monoclinic CsH2SbO4 (P21) was studied in PBE, where its shortest Sb–neighbor distance in the first coordination shell equals 1.880 Å and its first-shell Sb bond distance (max.) equals 1.945 Å.
monoclinic Ga7P4Sb3 (Cm) was studied in PBE, where its shortest Sb–neighbor distance in the first coordination shell equals 2.609 Å and its first-shell Sb bond distance (max.) equals 2.685 Å.
tetragonal Mn2Sb (dimanganese antimonide) (P4/nmm) (strained +2.25% in shear between [001] and [110]) was studied in PBEsol (remark: not the ground state), where its shortest Sb–neighbor distance in the first coordination shell equals 2.648 Å and its first-shell Sb bond distance (max.) equals 2.741 Å.
Within PBEsol, monoclinic Zr6AlSb (C2/m) is found to have a shortest Sb–neighbor distance in the first coordination shell of 3.099 Å and a first-shell Sb bond distance (max.) of 3.168 Å.
monoclinic ordered In0.5Ga0.5As0.5Sb0.5 (Cm) was studied in PBE, where its shortest Sb–neighbor distance in the first coordination shell equals 2.648 Å and its first-shell Sb bond distance (max.) equals 2.867 Å.
CaHfAl5Sb5 (Cm) was studied in PBEsol, where its shortest Sb–neighbor distance in the first coordination shell equals 2.692 Å and its first-shell Sb bond distance (max.) equals 3.613 Å.
monoclinic ordered GaP0.375As0.25Sb0.375 (Pm) was studied in PBE, where its shortest Sb–neighbor distance in the first coordination shell equals 2.600 Å and its first-shell Sb bond distance (max.) equals 2.676 Å.
Within PBEsol, monoclinic In4Al2P5Sb (Pm) is found to have a shortest Sb–neighbor distance in the first coordination shell of 2.616 Å and a first-shell Sb bond distance (max.) of 2.770 Å.